Computed values

Compound & Space group & Case & Method & Remark & Result \\
\hline
amorphous Al2O3 with 7.2 OH per nm² & - & reaction O-H* + WCl5 → O-WCl4* + HCl at a full inhibitor layer of acetic acid (bound by AcOH + OH* → C2H3O2* + H2O; 5.4 per nm²), 1.11 nm² cell & HSE06-D3(BJ)//r²SCAN+rVV10 & not checked against measurements; a surface atom is drawn up, over an unknown barrier; one patch of a glass that a learned potential made; other bonds change too; the reference layer relaxed to a lower form; the slab has a lower form & reaction energy (from the separated reactants to the separated products) 0.66 eV \\
unsaturated Si bond on an Si atom bonded to one Ge, one O and one Si near the interface of HfO$_{2}$/SiO$_{2}$ on Si$_{0.5}$Ge$_{0.5}$(001) with the in-plane lattice constant of Si & - & 0.4 Å into the Si0.5Ge0.5 from interface 4, the lower (001) face of Si0.5Ge0.5 against SiO2, total charge 0, reaction: Si• + H2 → Si-H + H & HISS + transition-state theory with a kT/h prefactor & one path at one site in one model; the released atom ends up bonded, not free; the same calculation in HSE06 missed its lab check & log10 of the zero-point-corrected forward rate per second (at 125 °C) 2.3; log10 of the zero-point-corrected forward rate per second (at 400 °C) 6.9 \\
clean (0001) surface of ruthenium & - & reaction C6H15O3Si* + H2O → Si(nPr)(OMe)3 + OH* at a full inhibitor layer of trimethoxy(propyl)silane (bound by Si(nPr)(OMe)3 → SiC6H15O3* + ½ H2; 1.9 per nm²), slab cell with a surface area of 1.57 nm² & r²SCAN+rVV10 & - & zero-point correction to the transition-state energy (relative to the separated reactants) -0.01 eV \\
O vacancy with added F near the interface of HfO2/SiO2 on Si0.75Ge0.25(001) strained to Si & - & within the amorphous SiO$_{2}$ network, 0.1 Å beyond interface 1, where the upper (001) surface of Si$_{0.75}$Ge$_{0.25}$ joins it & hybrid DFT (HSE06) & one site in one model; shallow levels aren't counted & stable charge with the Fermi level at the VBM of Si0.75Ge0.25 1 e; stable charge with the Fermi level at the CBM of Si0.75Ge0.25 -1 e \\
β-Si$_{3}$N$_{4}$(0001) surface with 6.0 NH$_{2}$ and 6.0 NH groups per nm² & - & surface N atom (bonded to 2 H, and to Mo of the adsorbate; donating 2 H bonds to N; 1.0 Å above the adsorbate-free surface's top heavy atom) beside reacted MoF6 (split into F5H2MoN (with NH2 from the slab, with no bond to the surface) and F (on Si)), θ = 0.67 nm⁻² & r²SCAN ΔSCF on r²SCAN+rVV10 geometries & its lab check passed, but had no case like this; other products may be lower & initial-state part of the N 1s shift (relative to the substrate's own line) 1.83 eV \\
LaF$_{3}$(0001) slab & - & ligand transfer F* + In(CH3)3 → CH3* + InF(CH3)2, which hands CH3 to a top La atom (originally bonded to 9 F), A = 1.33 nm² per surface cell & HSE06-D3(BJ)//r²SCAN+rVV10 & not checked against measurements & adsorption energy before reaction (negative if bound) -1.13 eV; reaction energy (from the separated reactants to the separated products) 1.66 eV \\
CoSi$_{2}$ (cobalt silicide) & Fm$\bar{3}$m & freestanding 0.75 nm (110) film, thickness of 4 atomic planes & PBEsol on rescaled r²SCAN geometries & - & density of states at the Fermi level 0.571 states/(eV atom) \\
CH$_{3}$O_ad → CH$_{3}$_ad + O_ad on PtSi (011) (Si-terminated, axes b < a < c) & - & - & r²SCAN+rVV10//rev-vdW-DF2 & not checked against measurements; the surface itself rearranges & reaction energy (each species adsorbed separately) -0.66 eV \\
Sn-substituted Ruddlesden-Popper Sr$_{2}$TiO$_{4}$ (1 Sn on Ti sites per 4 f.u.) & - & zero-stress P4/m geometry, axes as in the high-symmetry RP parent cell, a ≤ b & DFT (LDA) & the same calculation in PBEsol on the r2SCAN+rVV10 structure missed its lab check & optical permittivity along a 4.74; optical permittivity along b 4.74; optical permittivity along c 4.62 \\
cubic diamond (C) & - & $\mathrm{Y_{C}}$ defect, lowest-energy structure taken separately for each charge & hybrid DFT (HSE06) & the spin is unsure & lowest principal value of the elastic dipole (positive if it expands the crystal) (charge +1, Fermi level at the valence band top) 34.4 eV; middle principal value of the elastic dipole (positive if it expands the crystal) (charge +1, Fermi level at the valence band top) 48.0 eV; highest principal value of the elastic dipole (positive if it expands the crystal) (charge +1, Fermi level at the valence band top) 64.0 eV \\
Zn-Ta co-doped wurtzite GaN with 4.17% Zn and 2.08% Ta on the cation sites & - & relaxed lattice parameters and positions (zero stress), one Ga$_{45}$Zn$_{2}$TaN$_{48}$ SQS, no configurational averaging & DFT (PBEsol) & the same calculation in r2SCAN+rVV10 missed its lab check & optical permittivity perpendicular to c 6.00; optical permittivity along c 6.22 \\
Si(110) slab with H atoms on the remaining surface sites & - & band of the scissor of SiH2 bonded to C and Si (one mode per cell) at the reacting site before the step SiH2CH3* → SiH* + CH4(g) (at two bonded surface atoms (Si-SiH2CH3 and Si-H)), A$_{cell}$ = 1.3 nm² & DFT (PBEsol) & not checked against measurements & infrared intensity (per cell, field normal to the surface) 0.4 km/mol \\
gas-phase dissociation SiHEt → SiEt + H & - & - & CCSD(T)//ωB97X-D3(BJ) & not checked against measurements & bond dissociation energy at 0 K 3.19 eV \\
wurtzite Al0.75Sc0.25N with Si on 6.25% of the cation sites and compensating vacancies on 2.08% of the cation sites & - & (0001) film at +2% biaxial strain, one quasi-random Al32Sc12Si3N48 cell & DFT (PBEsol) & the same calculation in r2SCAN+rVV10 missed its lab check & electromechanical coupling kt² 31.0 % \\
*IrF$_{6}$ + *Al → *IrF$_{5}$ + *AlF on Ir(111) & - & - & rev-vdW-DF2 & this method puts whole depositions too far uphill & reaction energy (each species adsorbed separately) -3.07 eV \\
amorphous HfO$_{2}$ with 6.7×10¹⁴ OH/cm² & - & reaction O-H* + HfCp(NMe2)3 → O-Hf(C5H5)(NMe2)2* + HNMe2 (HfCp(NMe2)3 = (cyclopentadienyl)tris(dimethylamido)hafnium) at a full inhibitor layer of aniline (bound by aniline + OH* → C6H6N* + H2O; 4.2 per nm²), 10 Pa gas pressure, 1.19 nm² cell & transition-state theory on ωB97M-V//r²SCAN+rVV10 & not checked against measurements; a surface atom is drawn up, over an unknown barrier; an unconfirmed saddle; one patch of a glass that a learned potential made; with estimated vibrations & Arrhenius activation energy of the reaction from the adsorbed state (250 °C) 2.31 eV; log10 of the rate constant of the reaction from the adsorbed state in s⁻¹ (250 °C) -14.1; log10 of the reaction probability per collision (250 °C) -26.2 \\